First-principles data

Calculations on an O atom (bonded to 2 In and 1 Ga; 3.58 Å from the defect) at an O vacancy (charge +2; the missing O was bonded to 2 In and 1 Ga; nearest metals In at 2.1 Å, In at 2.7 Å, Ga at 3.0 Å, Ga at 3.0 Å and Ga at 3.2 Å) in non-crystalline In-Ga oxide of metal composition In:Ga = 1:1 with r2SCAN (remark: such values missed their lab check; a learned potential made the glass; includes a lasting rearrangement of the glass) yield a quadrupole coupling C_Q of ¹⁷O of 5.80 MHz and a field-gradient asymmetry η of 0.46. Calculations on an O atom (bonded to 4 Zn at 1.96 to 2.08 Å) (the higher in coupling of 2 such) in non-crystalline In-Zn oxide of metal composition In:Zn = 1:5 (quenched, defect-free, sample ID 5) with HSE06 on r2SCAN geometries (remark: such values missed their lab check; a learned potential made the glass) yield a quadrupole coupling C_Q of ¹⁷O of -2.23 MHz. With r2SCAN, we obtain for an O atom (bonded to 3 In and 1 Zn; 3.48 Å from the defect) at interstitial H (charge +1; as a hydroxyl; nearest metals Zn at 2.6 Å, In at 2.6 Å, Ga at 2.6 Å, In at 2.7 Å and Zn at 2.8 Å) in non-crystalline InGaZnO<sub>4</sub> (remark: such values missed their lab check; a learned potential made the glass; includes a lasting rearrangement of the glass) a quadrupole coupling C_Q of ¹⁷O of 4.64 MHz and a field-gradient asymmetry η of 0.81. Calculations on an O atom (bonded to 2 Ga and 2 Zn; 3.07 Å from the defect) at interstitial H (charge +1; as a hydroxyl; nearest metals Ga at 2.4 Å, Ga at 2.4 Å, Zn at 2.6 Å, Zn at 2.7 Å and In at 2.8 Å) in non-crystalline In–Ga–Zn oxide with [In]:[Ga]:[Zn] = 1:2:1 with HSE06 on r2SCAN geometries (remark: such values missed their lab check; a learned potential made the glass) yield a quadrupole coupling C_Q of ¹⁷O of -3.14 MHz. Calculations on an O atom (bonded to 2 Ga and 1 Zn; 3.26 Å from the defect) at an O vacancy (charge 0; the missing O was bonded to 2 Ga and 1 Zn; nearest metals Ga at 1.4 Å, Zn at 1.9 Å, Ga at 2.0 Å, Ga at 3.3 Å and Ga at 3.4 Å) in non-crystalline Ga-Zn oxide of metal composition Ga:Zn = 1:1 with r2SCAN (remark: such values missed their lab check; a learned potential made the glass) yield a quadrupole coupling C_Q of ¹⁷O of 5.01 MHz and a field-gradient asymmetry η of 0.30. With HSE06 on r2SCAN geometries, we obtain for an O atom (bonded to 2 In and 2 Zn; 2.27 Å from the defect) at an O vacancy holding two H (charge +2; as one H on metal and a hydroxyl; the missing O was bonded to 3 In; nearest metals In at 2.0 Å, In at 2.3 Å, In at 2.7 Å, Zn at 2.8 Å and In at 3.5 Å) in non-crystalline In-Zn oxide of metal composition In:Zn = 5:1 (remark: such values missed their lab check; a learned potential made the glass) a quadrupole coupling C_Q of ¹⁷O of -1.28 MHz. Calculations on an O atom (bonded to 4 In; 2.49 Å from the defect) at two interstitial H from a split H2 (charge 0; as one H on metal and a hydroxyl; the metals nearest to either H are In at 1.9 Å, In at 2.1 Å, In at 2.6 Å, In at 2.6 Å and In at 3.1 Å) in non-crystalline In<sub>2</sub>O<sub>3</sub> with LAK on r2SCAN geometries (remark: such values missed their lab check; a learned potential made the glass; includes a lasting rearrangement of the glass) yield a quadrupole coupling C_Q of ¹⁷O of -0.90 MHz. With LAK on r2SCAN geometries, we obtain for an O atom (bonded to 1 In, 1 Ga and 2 Zn; to 1 Ga and 2 Zn without the defect; 2.81 Å from the defect) at interstitial H (charge -1; as H on metal; nearest metals Zn at 1.6 Å, Ga at 2.9 Å, In at 3.0 Å, Zn at 3.0 Å and In at 3.5 Å) in non-crystalline In–Ga–Zn oxide with [In]:[Ga]:[Zn] = 2:1:2 (remark: such values missed their lab check; a learned potential made the glass; usually not the lowest form at this charge) a quadrupole coupling C_Q of ¹⁷O of -2.41 MHz. Calculations on an O atom (bonded to 2 Ga and 2 Zn; 3.28 Å from the defect) at an O vacancy holding one H (charge +1; as H on metal; the missing O was bonded to 3 Ga; nearest metals Ga at 1.8 Å, Ga at 2.3 Å, Ga at 3.1 Å, Zn at 3.1 Å and Ga at 3.5 Å) in amorphous Ga-Zn oxide (Ga:Zn = 5:1) with LAK on r2SCAN geometries (remark: such values missed their lab check; a learned potential made the glass) yield a quadrupole coupling C_Q of ¹⁷O of -2.23 MHz. Calculations on an O atom (bonded to 1 In and 3 Ga at 1.88 to 2.30 Å) in non-crystalline In–Ga–Zn oxide with [In]:[Ga]:[Zn] = 2:3:1 (quenched, defect-free, sample ID 3) with HSE06 on r2SCAN geometries (remark: such values missed their lab check; a learned potential made the glass) yield a quadrupole coupling C_Q of ¹⁷O of 3.06 MHz. Calculations on an O atom (bonded to 3 In and 1 Ga; 3.05 Å from the defect) at interstitial H (charge +1; as a hydroxyl; nearest metals In at 2.5 Å, In at 2.5 Å, In at 2.7 Å, Ga at 2.7 Å and Ga at 2.7 Å) in non-crystalline In-Ga oxide of metal composition In:Ga = 1:2 with HSE06 on r2SCAN geometries (remark: such values missed their lab check; a learned potential made the glass) yield a quadrupole coupling C_Q of ¹⁷O of -2.42 MHz. With r2SCAN, we obtain for an O atom (bonded to 1 In and 2 Ga; 3.87 Å from the defect) at interstitial H (charge -1; as H on metal; nearest metals Ga at 1.5 Å, Ga at 2.7 Å, Ga at 2.9 Å, In at 3.2 Å and Ga at 3.3 Å) in non-crystalline In-Ga oxide of metal composition In:Ga = 1:5 (remark: such values missed their lab check; a learned potential made the glass; usually not the lowest form at this charge; includes a lasting rearrangement of the glass) a quadrupole coupling C_Q of ¹⁷O of 5.05 MHz and a field-gradient asymmetry η of 0.14.